DFT results

Calculations on ordered Hf₀.₅Zr₂.₅In₂ (No. 123) with r2SCAN+SOC yield a density of states within about 0.2 eV of the Fermi level of 0.720 states/eV per atom.
With LDA, we obtain for the (100) surface of Zn5STe4 (Imm2) (4.2 Å film) a calculated band gap of 2.54 eV.
Calculations on GaIr₂Ti₈(1 1 0) (No. 12) (thickness t = 12.3 Å) with LDA yield a work function of 3.02 eV.
With LDA, we obtain for Al₆PtSr (No. 123) (remark: doubtful) a density of states within about 0.4 eV of the Fermi level of 0.275 states/eV per atom.